First-principles data

MoP2S2 [P-3m1] by r²SCAN+rVV10 -> rigidity modulus 35 GPa, E-modulus 83 GPa
AgMg2InS4 [Cm] by r2SCAN -> rigidity modulus 17 GPa, E-modulus 47 GPa